Q: What does HSE06 + spin-orbit coupling give for hole transport in beta-In2S3?
A: The thermoelectric power at 300 K and a carrier density of 1e+18 cm⁻³ is 622 μV K⁻¹, the thermoelectric power at 300 K and a carrier density of 1e+19 cm⁻³ is 424 μV K⁻¹, the thermoelectric power at 300 K and a carrier density of 1e+20 cm⁻³ is 225 μV K⁻¹ and the thermoelectric power at 300 K and a carrier density of 1e+21 cm⁻³ is 30 μV K⁻¹.